{"formula": "gallium telluride (GaTe)", "sg": "#140", "case": "(110) surface plane", "xc": "r2SCAN+rVV10", "specific surface energy [J/m^2]": 0.27}
{"formula": "(001) CaFe2O4-type La2BaO4 surface", "xc": "r2SCAN", "specific surface energy [J/m^2]": 0.66}
{"formula": "(0001) BeNaP surface", "sg": "#194", "xc": "r2SCAN+rVV10", "specific surface energy [J/m^2]": 0.78}
{"formula": "Ag3Mg2AuGe2Te8", "sg": "P-4", "case": "(101) surface", "xc": "r2SCAN+rVV10", "specific surface energy [J/m^2]": 0.39}
{"formula": "LiIn2S4", "sg": "Fd-3m", "case": "(100) surface", "xc": "r2SCAN+rVV10", "specific surface energy [J/m^2]": 0.28}
{"formula": "(010) PtPd2 surface", "sg": "#12", "xc": "r2SCAN+rVV10", "specific surface energy [J/m^2]": 2.27}
{"formula": "(11-20) Rh2Pb3Se3 surface", "sg": "#148", "xc": "r2SCAN+rVV10", "specific surface energy [J/m^2]": 0.68}
{"formula": "(331) ZnPdAs surface", "sg": "#216", "xc": "r2SCAN", "specific surface energy [J/m^2]": 0.84}